Calculated properties

We ran TASK on cubic Laves phase Al2La (remark: not checked against measurements) and found that its ballistic-limit conductance per cross-sectional area, current crossing the (001) plane is 0.419 ×10¹⁵ S/m², its ballistic-limit conductance per cross-sectional area, current crossing the (110) plane is 0.419 ×10¹⁵ S/m², its ballistic-limit conductance per cross-sectional area, current crossing the (111) plane is 0.421 ×10¹⁵ S/m² and its mean ballistic G/A, averaged over all planes is 0.421 ×10¹⁵ S/m².